[r2SCAN+rVV10] α-cristobalite SiO2(101) with 4.9 single silanols per nm², etch step (*O)2SnF2 + HF(g) + H2O(g) → (*O)SnF3···*OH + H2O(g) (HF adding across the Sn-O back bond, with H2O as the proton's relay; once the site has reacted with 1 HF; Sn in place of the reacting Si atom; the site also has a dative bond to *OH), 1.63 nm² cell (remark: the saddle covers only a later part of the step): zero-point vibrational energy (ZPVE) correction to the barrier height from the adsorbed state = -0.06 eV
[r2SCAN+rVV10] otherwise Cl-covered Ge(001)-2×1, reaction Ge2H6(g) → Ge2H5* + H* (dissociative adsorption) at the two atoms of one dimer (bare Ge and bare Ge), 2.56 nm² cell: ZPE(TS) − ZPE(adsorbed state) = -0.02 eV, ZPE(TS) − ZPE(separated reactants) = -0.02 eV, zero-point vibrational energy (ZPVE) correction to the adsorption energy of the reactant before it reacts = 0.00 eV, zero-point correction to ΔE_rxn, from the separated reactants to the product = 0.05 eV